In2Ga3N5 (C2) by r²SCAN => directional harmonic mean hole mass ⟨1/mh*⟩⁻¹ 0.274 m_0
Sr2HfZrO6 (I4/m, no. 87), (100) surface, 8.6 Å thick film by PBEsol => γ_surf 1.26 J m-2
Cd2SeS (Cm) by PBEsol => K0 56 GPa
NaCdGa2 (Fm-3m, no. 225) by MACE-MPA-0 (machine-learned potential) => K0 33 GPa